Computed values

With HSE06, we obtain for a Ca–Sc defect pair (Ca_{Al}–Sc_{Al}) in wurtzite AlN (charge 0, spin 1/2, about C1 symmetry, nucleus: Sc with 5 N at 2.01 to 2.88 Å, part of the defect, 4.0 Å from the atom with the most spin) (remark: not checked against measurements) a quadrupole coupling eQVzz/h of ⁴⁵Sc of -9.69 MHz and a field-gradient asymmetry η of 0.35.
With r2SCAN on HSE06 geometries, we obtain for Sc at the Hf position in HfZrO4 (Pc, no. 7) (polar orthorhombic phase, Hf and Zr in alternate (001) planes, charge 0, spin 1/2, about C1 symmetry, nucleus: Sc with 7 O at 2.11 to 2.32 Å, part of the defect, 2.16 Å from the atom with the most spin) (remark: not checked against measurements; a lower, rearranged state exists) a quadrupole coupling eQVzz/h of ⁴⁵Sc of 8.49 MHz.
With HSE06, we obtain for a Be–Sc defect pair (Be_{Si}–Sc_{Si}) in 4H-SiC (4H polytype, charge 0, spin 1/2, on the quasi-cubic site of Si and the quasi-cubic site of Si, about C1 symmetry, nucleus: Sc with 5 C at 2.12 to 2.91 Å, part of the defect, 3.79 Å from the atom with the most spin) (remark: not checked against measurements; the sign means little, as η is near 1) a quadrupole coupling eQVzz/h of ⁴⁵Sc of -7.08 MHz and a field-gradient asymmetry η of 0.99.